First-principles data

## unpassivated Ti(0001) surface, reaction AlMe3 → AlMe2* + Me* (dissociative adsorption), A = 1.19 nm² per surface cell
r2SCAN+rVV10 results
remark: this method missed its lab check on barriers; other bonds change too; r2SCAN+rVV10's magnetism here may be an artefact
reverse barrier: 1.38 eV

## hydroxylated monoclinic ZrO2 (-111) with terminal OH, bridging OH and H2O densities of 2.3, 2.3 and 2.3 nm⁻² respectively, reaction O-H* + Hf(NEtMe)4 → O-Hf(NEtMe)3* + HNEtMe (first ligand exchange), A = 1.33 nm² per surface cell
RPBE//r2SCAN+rVV10 results
remark: r2SCAN+rVV10 missed its lab check on barriers; a higher saddle may lie on the way; the saddle covers only a later part of the step; the saddle covers only part of the step
reverse activation energy from the adsorbed products: 0.21 eV

## a C dangling bond (backed by three Si) near the interface of Al2O3 on 4H-SiC(0001), 0.9 Å into the 4H-SiC from interface 2, the C face, (000-1), of 4H-SiC against Al2O3, total charge +1, reaction: C-H → bare C + H in a nearby bond
HISS results
remark: one path at one site in one model; the bonds that change differ from those named; the same calculation in HSE06 missed its lab check
reverse barrier: 3.01 eV

## otherwise H-covered Ge(001)-2×1, reaction SnH3* + H* → SnH2* + H2(g) (elimination from an adsorbed fragment; the group's H leaves with the other site's H) at the two atoms of one dimer (Ge-SnH3 and Ge-H), 2.56 nm² cell
r2SCAN+rVV10 results
remark: not checked against measurements; the path's product lies well above the lowest
reverse activation energy from the adsorbed products: 0.09 eV

## adsorbate-free amorphous Al2O3, ligand transfer O* + TiF4 → O-TiF3* + F*, which hands F to a top Al atom (originally bonded to 3 O), surface area of 1.11 nm² per cell
rev-vdW-DF2//r2SCAN+rVV10 results
remark: not checked against measurements; a higher saddle may lie on the way; includes a rearrangement of the surface; one patch of a glass that a learned potential made
reverse barrier: 0.56 eV

## (101)-oriented alpha-cristobalite SiO2 with a silanol number of 4.9 OH/nm2 (all single silanols), reaction O-H* + BCl3 + pyridine → O-BCl2* + pyridine·HCl (first ligand exchange), in-plane supercell area of 1.63 nm²
HSE06-D3(BJ)//r2SCAN+rVV10 with a ωB97M-V cluster correction results
remark: r2SCAN+rVV10 missed its lab check on barriers; a higher saddle may lie on the way; the saddle covers only a later part of the step; the saddle covers only part of the step
reverse activation energy relative to the adsorbed products: 0.04 eV

## Ge dangling bond back-bonded to three Si atoms near the SiO2/relaxed Si0.75Ge0.25(001) interface, 0.5 Å into the Si0.75Ge0.25 from interface 2, total charge 0, reaction: Ge• + NH3 → Ge-NH2 + H
RPBE results
remark: one path at one site in one model; the bonds that change differ from those named; the released atom ends up bonded, not free; the products have a lower arrangement; not checked against measurements
reverse barrier: 0.36 eV

## GaF3(01-12) surface at its five-coordinated site, ligand transfer F* + SiCl4 → Cl* + SiFCl3, which hands Cl to a top Ga atom (originally bonded to 5 F; already with 1 Cl in place of as many F), surface area of 2.01 nm² per cell
ωB97M-V//r2SCAN+rVV10 results
remark: r2SCAN+rVV10 missed its lab check on barriers; a higher saddle may lie on the way; other bonds change too; the saddle covers only a later part of the step; the saddle covers only part of the step
reverse activation energy from the adsorbed products: 0.52 eV

## (100)-oriented MgO with a clean surface, ligand transfer O* + PF5 → O-PF4* + F*, which hands F to a top Mg atom (originally bonded to 5 O), surface area of 1.41 nm² per cell
rev-vdW-DF2//r2SCAN+rVV10 results
remark: not checked against measurements; a higher saddle may lie on the way; a lower path may exist; includes a rearrangement of the surface; the saddle covers only part of the step; the saddle may be that of another motion
reverse barrier: 0.24 eV

## Si0.5Ge0.5(100)-(2×1), with one H on each dimer atom, etch step (*Si)SiH3 + *Ge-H → *Si-*Ge + SiH4(g) (SiH4 leaving, with a neighbour's H; once the site has reacted with 2 H2), at the Si that starts bonded to H at 1.48, H at 1.49, H at 1.49 and Si at 2.35 Å, whose 2.35 Å bond breaks, 1.22 nm² cell
HSE06-D3(BJ)//r2SCAN+rVV10 results
remark: r2SCAN+rVV10 missed its lab check on barriers; a lower path may exist; may include the relief of strain in an etched pit; one random arrangement of the alloy
reverse activation energy relative to the adsorbed products: 0.28 eV

## clean m-HfO2(-111), reaction AlCl3 → AlCl2* + Cl* (dissociative adsorption), in-plane supercell area of 1.31 nm²
HSE06-D3(BJ)//r2SCAN+rVV10 results
remark: r2SCAN+rVV10 missed its lab check on barriers; a higher saddle may lie on the way; the saddle covers only a later part of the step; the saddle covers only part of the step
reverse barrier: 0.40 eV

## otherwise clean InP(111)A (2×2), reaction C2H5* → H* + C2H4(g) (β-hydride elimination; the group's β H atom goes to a surface P atom that is bonded to its site) at two bonded surface atoms (In-C2H5 and bare P), A = 1.80 nm² per surface cell
rev-vdW-DF2//r2SCAN+rVV10 results
remark: not checked against measurements
reverse activation energy from the adsorbed products: 0.42 eV